DFT results

FeAl3Si2 (Pbcn) was studied in r²SCAN, where its mean Bader basin volume (Fe) equals 21.7 Å³, its mean Bader basin volume (Al) equals 7.5 Å³ and its mean Bader basin volume (Si) equals 20.6 Å³.
Within HSE, C₆H₁₆Cl₂P₂Sn (No. 2) is found to have a computed band gap of 4.27 eV.
Ge₂B₂O₅ (No. 1) was studied in r²SCAN, where its energy above hull equals 100 meV/atom, its cohesive energy equals 5.74 eV/atom and its density equals 3.73 g/cm³.
Y₆BiAs₃P₂ (No. 12) was studied in r²SCAN+rVV10, where its bulk modulus equals 81 GPa.